Computed values

At the DFT-r2SCAN level, a nearest-neighbor Be_In–O_P pair in zinc-blende indium phosphide (charge +2, Cs symmetry, local vibrational mode: the 5th highest of 8 found about its light atoms) shows a squared amplitude of the normalized mass-weighted eigenvector on a P atom 1.60 Å from the defect O of 0.53, a KE(defect Be)/KE(mode) of 0.08, a squared amplitude of the normalised mass-weighted eigenvector on a P atom 2.16 Å from the defect Be, larger of 2 such values of 0.07, a fraction of the mode's kinetic energy on a P atom 2.16 Å from the defect's Be atom (smaller fraction of 2 such atoms) of 0.07, a KE(defect O)/KE(mode) of 0.05 and a fractional contribution of a nearby indium atom to the kinetic energy of the mode (greater of 2 such contributions) of 0.03.

According to DFT-r2SCAN, Al on Ga's site next to a vacancy of Ga in wurtzite GaN (P63mc) (charge -2, C1 symmetry, local vibrational mode: the highest of 5 found about its light atoms, mainly a stretch of N-Al) has a modal KE fraction (N neighbour, 1.80 Å from defect Al) of 0.75 and a KE(defect Al)/KE(mode) of 0.18.

According to DFT-r2SCAN, a nearest-neighbor Al_Y–N_O pair in C-type yttrium oxide (charge +2, C1 symmetry, local vibrational mode: the 2nd highest of 5, shared by the defect's Al and N) has a KE(defect Al)/KE(mode) of 0.36, a modal KE fraction (O neighbour, 1.78 Å from defect Al) of 0.31, a KE(defect N)/KE(mode) of 0.23 and an angle between ⟨111⟩ and the displacement of the defect Al atom of 11 °.

According to DFT-r2SCAN, a nearest-neighbor N_O–Si_Hf pair in HZO (HfZrO4) (Pc, no. 7) (polar orthorhombic phase, Hf and Zr in alternate (001) planes, charge +3, at a 3-fold site of O, C1 symmetry, local vibrational mode: the 2nd highest of 2) has a modal KE fraction (O neighbour, 1.69 Å from defect Si) of 0.40, a KE(defect Si)/KE(mode) of 0.33 and a modal KE fraction (O neighbour, 1.72 Å from defect Si) of 0.08.

At the DFT-r2SCAN level, a nearest-neighbor B_Si–C_Si pair in 3C-silicon carbide (F-43m, no. 216) (3C polytype, charge 0, Cs symmetry, local vibrational mode: the 4th highest of 6, mostly of atoms other than the defect's C and B, in a phonon gap) shows a proportion of the vibrational mode's kinetic energy localised on the carbon neighbour with the greater share among the 2 at 1.68 Å from the defect's carbon of 0.31, a mode localisation by kinetic energy fraction on the more weakly participating of 2 C neighbours 1.68 Å from the defect's C of 0.13, a modal kinetic energy fraction (one C at 1.69 Å from the defect C) of 0.08, a KE(defect C)/KE(mode) of 0.05, a squared amplitude of the normalized mass-weighted eigenvector on a C atom 1.65 Å from the defect B, largest of 3 such values of 0.04 and a 2nd largest fractional contribution to the mode kinetic energy among the 3 C neighbours 1.65 Å away from the B of the defect of 0.04.

According to DFT-r2SCAN, a nearest-neighbor P_Te–H_i pair in zinc-blende cadmium telluride (charge 0, C3v symmetry, local vibrational mode: the 2nd highest of 4, a bend or wag of H across its bond to P, 2-fold degenerate) (remark: the structure may be metastable in r2SCAN) has a KE(defect H)/KE(mode) of 0.92 and a KE(defect P)/KE(mode) of 0.07.

At the DFT-r2SCAN level, C on O's site next to interstitial H in HfO2 (Pca21) (charge +1, at a 3-fold site of O, C1 symmetry, local vibrational mode: the 4th highest of 4, a bend or wag of H across its bond to C) (remark: may lie within the host's longitudinal optical band) shows a KE(defect H)/KE(mode) of 0.42 and a KE(defect C)/KE(mode) of 0.41.

At the DFT-r2SCAN level, the N_Se defect in 2H-tungsten diselenide (2H polytype, at the measured lattice, charge 0, C3v symmetry, local vibrational mode: the 2nd highest of 3, 2-fold degenerate) shows a KE(defect N)/KE(mode) of 0.97.

According to DFT-r2SCAN, a nearest-neighbor As_Ga–C_As pair in zinc-blende gallium arsenide (F-43m, no. 216) (charge +1, C3v symmetry, local vibrational mode: the 2nd highest of 2, mainly a stretch of As-C) has a KE(defect C)/KE(mode) of 0.94, a modal KE fraction (As neighbour, 2.02 Å from defect C) of 0.03 and an angle between ⟨111⟩ and the displacement of the defect C atom of 0 °.